Calculated properties

PBE+D3(BJ) gives ZrReSe4 (P-6m2, hexagonal) a lattice constant a of 3.501 Å, a lattice constant c of 12.35 Å, a density of 7.515 g/cm³, a mean distance to the nearest neighbour of 2.601 Å, a shortest distance from Se to its first shell of neighbours of 2.539 Å and a longest distance from Se to its first shell of neighbours of 2.663 Å.

PBE gives ordered Zr0.25Hf0.75O2 (Cmmm, orthorhombic) (+3.6% [001]/[100] shear strain) a mean distance to the nearest neighbour of 2.095 Å, a shortest distance from O to its first shell of neighbours of 2.080 Å and a longest distance from O to its first shell of neighbours of 2.133 Å.

PBE predicts that GaSb (Pmmn, orthorhombic) (at the lattice parameters of AlSb) has a density of states within about 0.4 eV of the Fermi level of 0.480 states/eV per atom.

vdW-DF-C09 predicts that VS2 (P-3m1, trigonal) has a volume of 16 Å³ per atom.

PBEsol gives an atomically thin sheet of ordered ZrSe1.75S0.25 an ionization potential of 6.4 eV.

PBEsol predicts that a sheet of ReMoTe4 has a density of states within about 0.2 eV of the Fermi level of 0.374 states/eV per atom.

PBE0@PBE predicts that LiC (Immm) has a computed smallest direct gap of 5.365 eV.

PBE predicts that CoCO3 (R-3c, rhombohedral) (+3% strain along the [0001] axis, no transverse cell relaxation) has a mean distance to the nearest neighbour of 1.466 Å, a shortest distance from C to its first shell of neighbours of 1.297 Å and a longest distance from C to its first shell of neighbours of 1.297 Å.

HSE06@PBE gives Zn4WO7 (F-43m) (-2% biaxial strain in the (111) plane) a computed band gap of 4.7 eV.

PBEsol gives CoPdSi2 (P2_1, monoclinic) (-4.5% isotropic strain within the (001) plane) a lattice constant a of 4.383 Å, a lattice constant b of 4.405 Å, a lattice constant c of 4.994 Å, a density of 7.633 g/cm³, a mean distance to the nearest neighbour of 2.333 Å and a shortest distance from Pd to its first shell of neighbours of 2.392 Å.

LDA gives Ti4NbN5 (R-3m, rhombohedral) (+3% strain along the [0001] axis, no transverse cell relaxation) a density of states within about 0.2 eV of the Fermi level of 0.413 states/eV per atom, an energy relative to the unstrained cell of 13.37 meV/atom and a uniaxial stress, positive in tension of 15.22 GPa.

PBE predicts that BN (F-43m, cubic) has a density of 3.471 g/cm³, a mean distance to the nearest neighbour of 1.568 Å, a lattice constant a of 3.621 Å and a mean distance from the B site to its 4 nearest neighbours of 1.568 Å. Measurements on it find a density of 3480 kg/m³, or 3.48 g/cm³ (cubic (β)) and a = 3.62 Å (cubic).

SevenNet-0+D3(BJ) (machine-learned potential) gives Ru4Ge3Si (R3) a lowest optical phonon at the zone centre (negative if imaginary) of 85.34 cm⁻¹.

PBEsol gives an atomically thin sheet of MnBi2Te4 (biaxial strain ε∥ = +0.8%) an ionization potential of 4.7 eV.

PBEsol gives Cu4PtNi2Al (R-3m, rhombohedral) (at a pressure of 6 GPa) a lattice constant a of 4.021 Å, a lattice constant c of 19.76 Å, a density of 10.69 g/cm³, a mean distance to the nearest neighbour of 2.430 Å, a shortest distance from Pt to its first shell of neighbours of 2.486 Å and a longest distance from Pt to its first shell of neighbours of 2.511 Å.

GFN1-xTB (tight binding) predicts that ordered AlSb0.25As0.75 (P-43m, cubic) (at the lattice parameters of Ga4SbAs3) has a longitudinal speed of sound in a polycrystal of 4.199 km/s, a transverse speed of sound in a polycrystal of 2.426 km/s and an elastic Debye temperature of 273.0 K.

PBE+D3(BJ) predicts that a sheet of Sn3MgO4 (+0.75% biaxial strain in its plane) (remark: doubtful) has an electron affinity of 2.1 eV.

PBEsol predicts that PbSrHfSnO6 (P4/mmm, tetragonal) has an energy of formation of -2.4 eV per atom.

PBEsol gives Li2LuInO4 (I-4m2, tetragonal) (at the lattice parameters of Li2ScInO4) a lowest optical phonon at the zone centre (negative if imaginary) of 83.57 cm⁻¹.

PBE predicts that PbSrZr2O6 (Amm2) has a volume of 15 Å³ per atom.

r²SCAN predicts that MoCSi (I4mm, tetragonal) has a lowest optical phonon at the zone centre (negative if imaginary) of 165.2 cm⁻¹.

PET-OMAD-S (machine-learned potential) predicts that Si2CGe (P3m1, trigonal) (-3% isotropic strain within the (0001) plane) has a volume of 15 Å³ per atom.

PET-MAD-S 1.6 (machine-learned potential) predicts that HfNbCN (R3m) (+4.5% biaxial strain in the (0001) plane) has a volume of 12 Å³ per atom.

RPBE predicts that PbSiO3 (Pm-3m) (on the lattice of PbGeO3) has a computed band gap of 0.6 eV.